{"compound": "CsInNpCl6", "space_group": "P312, #149", "method": "r2SCAN+U", "formation energy [eV/atom]": -1.9}
{"compound": "CsTmS2", "space_group": "R-3m, #166", "method": "r2SCAN+rVV10", "formation energy [eV/atom]": -2.2}
{"compound": "Li4MnH6", "space_group": "Im-3m, #229", "method": "DFT-r2SCAN", "formation energy [eV/atom]": -0.3}
{"compound": "NbNi3Au2", "space_group": "Cmmm, #65", "method": "DFT-r2SCAN", "formation energy [eV/atom]": -0.1}
{"compound": "FrPaO3", "space_group": "Pm-3m, #221", "method": "DFT-r2SCAN", "formation energy [eV/atom]": -3.2}
{"compound": "MgB12C2", "space_group": "Imma, #74", "method": "DFT-r2SCAN", "formation energy [eV/atom]": -0.2}
{"compound": "Y4SnSeS2", "space_group": "P2/m, #10", "method": "DFT-r2SCAN", "formation energy [eV/atom]": -1.8}
{"compound": "KAgY2F8", "space_group": "Pmmm, #47", "method": "DFT-r2SCAN", "formation energy [eV/atom]": -3.7}
{"compound": "Sr4IrAg", "space_group": "C2/c, #15", "method": "DFT-r2SCAN", "formation energy [eV/atom]": -0.2}
{"compound": "K2InPuCl8", "space_group": "P2/m", "method": "r2SCAN+rVV10", "formation energy [eV/atom]": -2.0}
{"compound": "Sr2Pt3ZnAl4", "space_group": "P-4m2", "method": "DFT-r2SCAN", "formation energy [eV/atom]": -0.9}
{"compound": "LaNiCu2Zn", "space_group": "Imm2, #44", "method": "DFT-r2SCAN", "formation energy [eV/atom]": -0.2}
{"compound": "W6Ni6C", "space_group": "Fd-3m", "method": "DFT-r2SCAN", "formation energy [eV/atom]": -0.1}
{"compound": "Ba2InSbTe5", "space_group": "Pnma, #62", "method": "r2SCAN+rVV10", "formation energy [eV/atom]": -1.1}
{"compound": "La4Cu3Si", "space_group": "Pmm2", "method": "DFT-r2SCAN", "formation energy [eV/atom]": -0.3}
{"compound": "Rb4HgPu3S8", "space_group": "R-3m", "method": "r2SCAN+rVV10", "formation energy [eV/atom]": -1.6}
{"compound": "RhPtSn4", "space_group": "P4/mmm", "method": "DFT-r2SCAN", "formation energy [eV/atom]": -0.4}
{"compound": "Na3Tl3VBr8", "space_group": "R-3m, #166", "method": "r2SCAN+U+rVV10", "formation energy [eV/atom]": -1.3}
{"compound": "Y2Zn3Ga5", "space_group": "Ibam, #72", "method": "DFT-r2SCAN", "formation energy [eV/atom]": -0.5}
{"compound": "Nb4W2Mo3", "space_group": "P-3m1, #164", "method": "DFT-r2SCAN", "formation energy [eV/atom]": -0.1}
{"compound": "Mg2TaNb3N6", "space_group": "C2/m, #12", "method": "DFT-r2SCAN", "formation energy [eV/atom]": -1.3}
{"compound": "Sc4CSe2", "space_group": "Cmmm, #65", "method": "DFT-r2SCAN", "formation energy [eV/atom]": -1.2}
{"compound": "Rb2CaInBr5", "space_group": "Cmc21, #36", "method": "r2SCAN+rVV10", "formation energy [eV/atom]": -1.8}
{"compound": "CdAl2Se4", "space_group": "Fd-3m, #227", "method": "DFT-r2SCAN", "formation energy [eV/atom]": -0.9}
{"compound": "MnVSe4", "space_group": "P2/m", "method": "r2SCAN+rVV10", "formation energy [eV/atom]": -0.8}
{"compound": "Sc6Fe2Si", "space_group": "Immm, #71", "method": "DFT-r2SCAN", "formation energy [eV/atom]": -0.2}
{"compound": "Zr6TiZn5", "space_group": "Cmmm, #65", "method": "DFT-r2SCAN", "formation energy [eV/atom]": -0.2}
{"compound": "K2TeF7", "space_group": "C2/c, #15", "method": "DFT-r2SCAN", "formation energy [eV/atom]": -2.5}
{"compound": "MnPtCu2", "space_group": "I4/mmm, #139", "method": "DFT-r2SCAN", "formation energy [eV/atom]": -0.3}
{"compound": "Y12Ni6Ge", "space_group": "Im-3, #204", "method": "DFT-r2SCAN", "formation energy [eV/atom]": -0.3}
{"compound": "CsMnCrF6", "space_group": "P312, #149", "method": "r2SCAN+U", "formation energy [eV/atom]": -3.1}
{"compound": "Zr2RhPd", "space_group": "Pmc21, #26", "method": "DFT-r2SCAN", "formation energy [eV/atom]": -0.8}